Simulation summary

Crystal & Space group & Theory & Calculated band gap [eV] \\
\hline
NaSrI3 & R-3 & r²SCAN & 4.64 \\